Calculated properties

* Cd₂HfRe₃Ti₄ [P4mm]: r2SCAN+rVV10 (remark: the magnetic order is undecided) maximum on-site magnetic moment 0.46 μ_B, volume magnetization μ0M 0.09 T, absolute value of the spin polarization at EF 23 %, ferromagnetic stabilization energy relative to the lowest competing magnetic order 0.2 meV per magnetic atom